Simulation summary

## Rh6Bi3Te8Se in P1, close pair
DFT (r2SCAN) results
lattice constant a: 9.652 Å
lattice constant b: 9.592 Å
lattice constant c: 9.675 Å
shortest distance between the two Se atoms: 3.433 Å

## rhombohedral ordered Cd₀.₅Zn₀.₅Se in R3m, #160, (11-20) surface, 10.3 Å thin film
hybrid DFT (HSE06) results
electron affinity: 3.9 eV

## hexagonal Sc₂RhGa₃ in P6₃/mmc, #194, (10-10) surface, 9.1 Å thin film
r²SCAN+rVV10 results
surface energy: 1.5 J/m2

## ScPtAgZn, (110) slab, ~9 Å thick
DFT (r2SCAN) results
remark: doubtful
density of states within about 0.2 eV of the Fermi level: 0.440 states/eV per atom